Simulation summary

When Ba2H2AtCl (P4mm) is calculated with r²SCAN (remark: doubtful: the cell and its end members may not have kept one structure), the mixing enthalpy with respect to P4/nmm BaHAt and P4/nmm BaHCl is 26.48 meV per atom.